At the r²SCAN+rVV10//rev-vdW-DF2 level, RuF₅ adsorbed on CH₃-precovered Ru(0001) with 5.9 CH₃ per nm² (cell cross-section 1.02 nm^2) (remark: the same calculation in rev-vdW-DF2 missed its lab check on clean surfaces) shows a chemisorption or physisorption energy (negative if bound) of -4.69 eV and a change in E$_{ads}$ with respect to the pristine surface (positive = less strongly bound) of 0.22 eV.